Simulation summary

Within r2SCAN, an Al4 Mn1(021) slab [Cm] (terminated by 2 Al over MnAl2) is found to have a vacuum work function of 4.25 eV.

a Cr6 Mg1 P4(11-20) slab [P-6m2] (terminated by P over 2 Cr) was studied in r2SCAN, where its vacuum work function equals 4.06 eV.

The (11-20) surface of Ba7Al(BO3)6 [R-3] (ending in half a plane of O over Ba) was studied in r2SCAN, where its vacuum work function equals 4.36 eV.

Within r2SCAN, a Ge4 Mo3 Sc2(001) slab [Pnma] (terminated by half a layer of Mo over 2 Ge, Ge, Mo2Ge, 2 Sc, 2 Sc, Mo2Ge, Ge, 2 Ge, 2 Mo and 2 Ge) is found to have a vacuum work function of 4.28 eV.

Within r2SCAN, a delta-NbNi3(010) slab (terminated by 2 Ni over NbNi) is found to have a vacuum work function of 4.68 eV.

The (112) surface of Mg8Ir2Au [C2/m] (ending in Mg over Mg6Ir2Au) was studied in r2SCAN, where its vacuum work function equals 3.93 eV.

The (111) surface of Co2TaGa [Fm-3m] (ending in Co over Ta) was studied in r2SCAN, where its vacuum work function equals 4.31 eV.

a Ca3 Pd2(11-26) slab [R-3] (terminated by Ca (out of Ca3Pd) over Ca2Pd (out of Ca3Pd) and Ca3Pd4) was studied in r2SCAN, where its vacuum work function equals 2.71 eV.

Within r2SCAN, a Hf2 Pt3(101) slab [I4/mmm] (terminated by Pt over Hf) is found to have a vacuum work function of 4.26 eV.

Within r2SCAN, a B1 Fe1 Nb1(0001) slab [P-62m] (terminated by Nb3B over Fe3B2) is found to have a vacuum work function of 4.00 eV.

Within r2SCAN, an Al2 H2 Sr1(10-11) slab [P-3m1] (terminated by Al over Sr) is found to have a vacuum work function of 3.45 eV.

an Al7 Au3 Nd1(10-11) slab [R-3c] (terminated by Al over Al, AuAl and Al) was studied in r2SCAN, where its vacuum work function equals 4.38 eV.